Simulation summary

formula	system	method	remark	result
amorphous WO3 with 4.1 OH per nm² (a model of tungsten's native oxide), carrying the product of MoF6 → MoF5* + F*	reaction MoF5* + H2 → MoHF4* + HF, 1.46 nm² slab cell, gas phase at 10 Pa	transition-state theory on ωB97M-V//r2SCAN+rVV10	not checked against measurements; a higher saddle may lie on the way; an unconfirmed saddle; one patch of a glass that a learned potential made; the precursor's own reaction is doubtful	Arrhenius activation energy of the reaction from the adsorbed state at 250 °C 1.73 eV; log10 of the surface reaction rate constant relative to the adsorbed state, k in s⁻¹, T = 250 °C -6.1; log10 of the reaction probability per surface collision at 250 °C -18.9
hydroxylated rutile SnO2 (110) slab with 4.7 terminal OH/nm² and 4.7 bridging OH/nm²	tetrakis(dimethylamido)hafnium adsorbed on a full inhibitor layer of (dimethylamino)trimethylsilane (bound by SiMe3(NMe2) + H* → SiC3H9* + C2H7N; 2.3 per nm²), simulation cell cross-section 1.29 nm²	transition-state theory on optB88-vdW//r2SCAN+rVV10	not checked against measurements; sensitive to the slab's thickness; with estimated vibrations	base-10 logarithm of the rate constant for desorption of the intact molecule in s⁻¹ at 150 °C 10.4; base-10 logarithm of the rate constant for desorption of the intact molecule in s⁻¹ at 250 °C 12.1
a-TiO2 (4.1 OH/nm²)	TiCl4 adsorbed on a full inhibitor layer of acetylacetone (enol) (bound by Hacac + OH* → C5H7O2* + H2O; 2.0 per nm²), simulation cell cross-section 1.46 nm²	rev-vdW-DF2//r2SCAN+rVV10	not checked against measurements; one patch of a glass that a learned potential made	molecular ΔE_ads (negative for binding) -0.91 eV
hydroxylated hexagonal La2O3(0001) (10.0 OH/nm²)	reaction O-H* + MoCl5 → O-MoCl4* + HCl at a full inhibitor layer of aniline (bound by aniline + OH* → C6H6N* + H2O; 3.3 per nm²), less one molecule per cell,, 1.20 nm² slab cell, gas phase at 10 Pa	transition-state theory on HSE06-D3(BJ)//r2SCAN+rVV10	not checked against measurements; from a constrained structure, not a true saddle; the slab has a lower form; the surface has many forms, and lower ones may exist; the true top may be higher; with estimated vibrations	log10 of the reaction probability per surface collision at 400 °C 0.0
a-HfO2 (6.7 OH/nm²)	reaction [C5H9O2]* + HfCl4 → Cl* + [C5H9O2]HfCl3* at a full inhibitor layer of pivalic acid (bound by tBuCOOH + OH* → C5H9O2* + H2O; 3.3 per nm²), less one molecule per cell,, simulation cell cross-section 1.19 nm²	HSE06-D3(BJ)//r2SCAN+rVV10	not checked against measurements; in the adsorbed product the ligand only bridges to the surface; one patch of a glass that a learned potential made	ΔE_rxn (separated reactants → adsorbed products) -2.56 eV
(0001) surface of wurtzite CoO bearing 5.7 bridging OH groups per square nanometre, representing cobalt native oxide	reaction O-H* + HfCl4 → O-HfCl3* + HCl at a full inhibitor layer of (dimethylamino)trimethylsilane (bound by SiMe3(NMe2) + H* → SiC3H9* + C2H7N; 2.8 per nm²), less one molecule per cell,, simulation cell cross-section 1.40 nm²	optB88-vdW//r2SCAN+rVV10	not checked against measurements; from a constrained structure, not a true saddle; the products lie above the transition state; this method nearly closes the oxide's gap	apparent activation energy relative to the separated reactants -2.35 eV; transition-state destabilization by the inhibitor (positive if raised), inhibited minus uninhibited surface at their respective best sites -0.08 eV
dimerized Si(100)-(2×1) surface saturated with one H atom per dimer atom	reaction Si-H* + Mo(NtBu)2(NMe2)2 → Si-NMe2* + MoH(NtBu)2(NMe2) (Mo(NtBu)2(NMe2)2 = bis(tert-butylimido)bis(dimethylamido)molybdenum), simulation cell cross-section 2.36 nm²	r2SCAN+rVV10	-	product-state length of the newly formed Si–N bond 1.73 angstrom
bare Co(0001)	reaction [C2H3O2]* + HfCl4 → Cl* + [C2H3O2]HfCl3* at a full inhibitor layer of acetic acid (bound by AcOH → C2H3O2* + ½ H2; 6.8 per nm²), 1.47 nm² cell, gas at 10 Pa	transition-state theory on r2SCAN+rVV10	not checked against measurements; from a constrained structure, not a true saddle; the top may be a constrained point on the way into the layer; with estimated vibrations	Arrhenius activation energy of the reaction from the adsorbed state at 250 °C 0.19 eV; log₁₀ of the Arrhenius prefactor for the surface reaction starting from the adsorbed state, in s⁻¹, at 250 °C 12.1; log10 of the surface reaction rate constant relative to the adsorbed state, k in s⁻¹, T = 250 °C 10.2; log10 kr (reverse reaction, kr in s⁻¹) at 250 °C 1.1; base-10 logarithm of the per-site forward rate in s⁻¹ at 250 °C, assuming no reverse reaction 0.2
bare Rh(111) slab	bis(ethylcyclopentadienyl)ruthenium adsorbed on a full inhibitor layer of aniline (bound by aniline → C6H6N* + ½ H2; 3.0 per nm²), simulation cell cross-section 0.99 nm²	optB88-vdW//r2SCAN+rVV10	not checked against measurements; crowded by its periodic images; its electronic state is in doubt; r2SCAN+rVV10's magnetism here may be an artefact	molecular ΔE_ads (negative for binding) -1.43 eV
bare TiN(100) slab	reaction InMe3 → C3H8In* + H* (by C-H scission, on the surface's metal atoms; InMe3 = trimethylindium) at a full inhibitor layer of butanethiol (bound by BuSH → C4H9S* + ½ H2; 5.6 per nm²), less one molecule per cell,, 1.78 nm² slab cell, gas phase at 10 Pa	transition-state theory on rev-vdW-DF2//r2SCAN+rVV10	not checked against measurements; from a constrained structure, not a true saddle; its electronic state is in doubt; the final products' energy is unknown; the reference layer relaxed to a lower form; with estimated vibrations	lg(r_net / s⁻¹) per site, competing pathways excluded, T = 150 °C -29.1; lg(r_net / s⁻¹) per site, competing pathways excluded, T = 250 °C -23.9; lg(r_net / s⁻¹) per site, competing pathways excluded, T = 350 °C -20.3
bare W(110) slab	reaction Al(iBu)3 → Al(iBu)2* + iBu* (Al(iBu)3 = triisobutylaluminium) at a full inhibitor layer of (dimethylamino)trimethylsilane (bound by SiMe3(NMe2) → SiC5H14N* + ½ H2; 2.0 per nm²), less one molecule per cell,, 1.48 nm² slab cell, gas phase at 10 Pa	transition-state theory on rev-vdW-DF2//r2SCAN+rVV10	not checked against measurements; from a constrained structure, not a true saddle; the product can fall back, so it assumes a further step that takes 1 s; with estimated vibrations	lg(r_net / s⁻¹) per site, competing pathways excluded, T = 150 °C 1.1; lg(r_net / s⁻¹) per site, competing pathways excluded, T = 250 °C 0.8; lg(r_net / s⁻¹) per site, competing pathways excluded, T = 350 °C -1.4
bare Ru(0001) slab	reaction Ru(tmm)(CO)3 → C7H5O3Ru* + H* (by C-H scission; Ru(tmm)(CO)3 = tricarbonyl(trimethylenemethane)ruthenium) at a full inhibitor layer of pinacolborane (bound by HBpin → BC6H12O2* + ½ H2; 2.5 per nm²), simulation cell cross-section 1.57 nm²	optB88-vdW//r2SCAN+rVV10	not checked against measurements; the inhibitors move aside, over an unknown barrier	ΔE_rxn (separated reactants → adsorbed products) 0.64 eV
bare Cu(111)	reaction C3H7O* → C3H6O + H* at a full inhibitor layer of isopropanol (bound by iPrOH → C3H7O* + ½ H2; 3.4 per nm²), 1.48 nm² cell	transition-state theory on optB88-vdW//r2SCAN+rVV10	r2SCAN+rVV10 missed its lab check on layers' densities and losses	Arrhenius activation energy of the forward reaction at 250 °C 1.01 eV; common logarithm of the forward-reaction rate coefficient in s⁻¹ at 250 °C 4.0; log10 kr (reverse reaction, kr in s⁻¹) at 250 °C 5.2; Ea,des of the gaseous product at 250 °C (Arrhenius) 0.44 eV; log10 of the rate coefficient for desorption of the gaseous product in s⁻¹ at 250 °C 11.4
bare Mo(110)	reaction [C4H12O3Si]* + Mo(CO)6 → [C4H12O3Si]Mo(CO)5* + CO at a full inhibitor layer of butyltrihydroxysilane (bound by Si(nBu)(OH)3 → SiC4H11O3* + ½ H2; 5.2 per nm²), less one molecule per cell,, 1.54 nm² cell, gas at 10 Pa	transition-state theory on r2SCAN+rVV10	not checked against measurements; from a constrained structure, not a true saddle; the final products' energy is unknown; the reference layer relaxed to a lower form; with estimated vibrations	lg(r_net / s⁻¹) per site, competing pathways excluded, T = 150 °C -55.5; lg(r_net / s⁻¹) per site, competing pathways excluded, T = 250 °C -45.6; lg(r_net / s⁻¹) per site, competing pathways excluded, T = 350 °C -38.8
a-SiO2 (4.1 OH/nm²)	reaction [C7H5O2]* + Ru(tmm)(CO)3 → [C7H5O2]Ru(tmm)(CO)2* + CO (Ru(tmm)(CO)3 = tricarbonyl(trimethylenemethane)ruthenium) at a full inhibitor layer of benzoic acid (bound by PhCOOH + OH* → C7H5O2* + H2O; 3.4 per nm²), less one molecule per cell,, simulation cell cross-section 1.45 nm²	optB88-vdW//r2SCAN+rVV10	not checked against measurements; one patch of a glass that a learned potential made; the slab has a lower form	ΔE_rxn (separated reactants → adsorbed products) 0.22 eV; reaction energy from the separated reactants to the separated products 0.40 eV
non-crystalline Si3N4 with 4.3 surface NH2 and 4.3 surface NH per square nanometer	reaction [C8H17O3P]H* + Ru(EtCp)2 → [C8H17O3P]Ru(EtCp)* + EtCpH (Ru(EtCp)2 = bis(ethylcyclopentadienyl)ruthenium) at a full inhibitor layer of octylphosphonic acid (bound by OctPO3H2 + NH2* → PC8H18O3* + NH3; 4.3 per nm²), less one molecule per cell,, 1.16 nm² slab cell, gas phase at 10 Pa	transition-state theory on rev-vdW-DF2//r2SCAN+rVV10	not checked against measurements; its edge-sharing tetrahedra may be unusually reactive; one patch of a glass that a learned potential made; the reference layer relaxed to a lower form; the separated products may be too high; the slab has a lower form; with estimated vibrations	Ea,des of the gaseous product at 250 °C (Arrhenius) 1.67 eV; log10 of the rate coefficient for desorption of the gaseous product in s⁻¹ at 250 °C 2.6
bare NiAl(110) slab	reaction Ru(EtCp)2 → C14H17Ru* + H* (by C-H scission; Ru(EtCp)2 = bis(ethylcyclopentadienyl)ruthenium) at a full inhibitor layer of butanethiol (bound by BuSH → C4H9S* + ½ H2; 6.5 per nm²), less one molecule per cell,, 0.92 nm² slab cell, gas phase at 10 Pa	transition-state theory on optB88-vdW//r2SCAN+rVV10	not checked against measurements; a higher saddle may lie on the way; a lower path may exist; the reference layer relaxed to a lower form; with estimated vibrations	Arrhenius activation energy of the reaction from the adsorbed state at 250 °C 3.89 eV; log10 of the surface reaction rate constant relative to the adsorbed state, k in s⁻¹, T = 250 °C -23.5; log10 kr (reverse reaction, kr in s⁻¹) at 250 °C 2.8; log10 of the reaction probability per surface collision at 250 °C -32.8
hydroxylated w-ZnO(0001) with 5.6 bridging OH nm⁻²	reaction O-H* + Ru(EtCp)2 → O-Ru(EtCp)* + EtCpH (Ru(EtCp)2 = bis(ethylcyclopentadienyl)ruthenium) at a full inhibitor layer of aniline (bound by aniline + OH* → C6H6N* + H2O; 4.9 per nm²), less one molecule per cell,, 1.44 nm² slab cell, gas phase at 10 Pa	transition-state theory on rev-vdW-DF2//r2SCAN+rVV10	not checked against measurements; from a constrained structure, not a true saddle; the final products' energy is unknown; the polar slab has an unscreened field; with estimated vibrations	lg(r_net / s⁻¹) per site, competing pathways excluded, T = 150 °C -61.8; lg(r_net / s⁻¹) per site, competing pathways excluded, T = 250 °C -50.3; lg(r_net / s⁻¹) per site, competing pathways excluded, T = 350 °C -42.4
amorphous Ta2O5 with 4.7 OH per nm², carrying the product of O-H* + Ru(EtCp)(dmpd) → O-Ru(EtCp)* + Hdmpd	H2 adsorbed, 1.27 nm² cell	HSE06-D3(BJ)//r2SCAN+rVV10	not checked against measurements; a bond of the adsorbed molecule is much longer than in the gas; one patch of a glass that a learned potential made; the precursor's own reaction is doubtful; the slab has a lower form	molecular ΔE_ads (negative for binding) -0.51 eV
amorphous MoO3 with 4.1 × 10¹⁴ OH/cm² (model of Mo native oxide)	MoCl5 adsorbed on a full inhibitor layer of acetic acid (bound by AcOH + OH* → C2H3O2* + H2O; 4.1 per nm²), less one molecule per cell,, simulation cell cross-section 1.46 nm²	transition-state theory on HSE06-D3(BJ)//r2SCAN+rVV10	not checked against measurements; a structure isn't fully relaxed; one patch of a glass that a learned potential made; the reference layer relaxed to a lower form; with estimated vibrations	Arrhenius Ea for molecular desorption at 400 °C 0.72 eV; base-10 logarithm of the rate constant for desorption of the intact molecule in s⁻¹ at 250 °C 10.4; base-10 logarithm of the rate constant for desorption of the intact molecule in s⁻¹ at 400 °C 11.9; base-10 logarithm of the rate constant for desorption of the intact molecule in s⁻¹ at 550 °C 12.9
a-Al2O3 (7.2 OH/nm²)	reaction MoCl5 → MoCl4* + Cl* at a full inhibitor layer of (dimethylamino)dimethyl(3,3,3-trifluoropropyl)silane (bound by SiMe2(C2H4CF3)(NMe2) + H* → SiC5H10F3* + C2H7N; 1.8 per nm²), simulation cell cross-section 1.11 nm²	HSE06-D3(BJ)//r2SCAN+rVV10	not checked against measurements; a product has no bond to the surface, and might desorb; a surface atom is drawn up, over an unknown barrier; one patch of a glass that a learned potential made; other bonds change too; the slab has a lower form	ΔE_rxn (separated reactants → adsorbed products) -1.76 eV